DFT results

HSE06+SOC gives electrons in LaBiO3 (space group Pnma, orthorhombic) a (S²σ/τ)_max at room temperature of 21 ×10¹⁰ W/(m K² s), a (S²σ/τ)_max at T = 600 K of 35 ×10¹⁰ W/(m K² s) and a (S²σ/τ)_max at T = 900 K of 40 ×10¹⁰ W/(m K² s).